Simulation summary

We ran PBE on body-centered cubic nickel and found that its electronic DOS in a window of about ±0.2 eV centered on the Fermi energy is 1.657 states/eV per atom, its ⟨v$_F$⟩ is 2.663 10⁵ m/s, its spin polarization around the Fermi energy is -67.10 % and its maximum spin magnetic moment on a single atom is 0.561 μB. In the lab, Ni (fcc, Fm-3m) shows an ordered moment of 0.6 μB (for Ni, 0 K, neutron diffraction). When Cu$_2$CdSnO$_4$ [P$\bar{3}$m1] (under +1.2% shear between [1$\bar{1}$00] and [11$\bar{2}$0]) is calculated with PBEsol, the electronic DOS in a window of about ±0.2 eV centered on the Fermi energy is 0.426 states/eV per atom, the spin polarization around the Fermi energy is -37.40 %, the maximum spin magnetic moment on a single atom is 0.179 μB, the ΔE vs. the undeformed cell is 0.232 meV/atom and the shear stress component is 0.414 GPa.